Calculations on a Ga vacancy near the Al₂O₃/As-terminated In₀.₅Ga₀.₅As(001) interface (2.4 Å into the In0.5Ga0.5As from interface 2, the lower As-terminated (001) face of In0.5Ga0.5As against Al2O3, at a site bonded to 4 As) with DFT-HSE06 (remark: one site in one model; one charge is only metastable; the defect moves or rebonds away from this site; not converged with the cell's size; this method missed its lab check; includes rebonding) yield a vertical charge transition level above the In₀.₅Ga₀.₅As VBM (charge +2 → +1) of 0.93 eV, a Franck-Condon shift in the final state of the +2 → +1 charge transition of 1.67 eV and an offset ΔQ of the potential energy minima in the configuration coordinate diagram, +2/+1 of 35.5 amu^½ Å.